| crystal | symmetry | method | result |
|---|---|---|---|
| SbTe₂Se₆ | C2/m, no. 12 | vdW-DF-cx | mass per unit volume 5.92 g/cc; energy above the convex hull of competing phases 29 meV/atom; DOS at the Fermi level 0.32 per eV per atom |
| LaAu₃Si₂ | C2/m, no. 12 | r2SCAN | mass per unit volume 11.02 g/cc; energy above the convex hull of competing phases 39 meV/atom; cohesion energy 4.46 eV atom⁻¹; DOS at the Fermi level 0.33 per eV per atom |
| As₂Se₂S | C2/m, no. 12 | r2SCAN+rVV10 | mass per unit volume 4.76 g/cc; energy above the convex hull of competing phases 36 meV/atom; cohesion energy 3.04 eV atom⁻¹ |
| TiCuGeAs | P4/nmm | r2SCAN | mass per unit volume 7.10 g/cc; energy above the convex hull of competing phases 68 meV/atom; cohesion energy 4.28 eV atom⁻¹; DOS at the Fermi level 0.21 per eV per atom |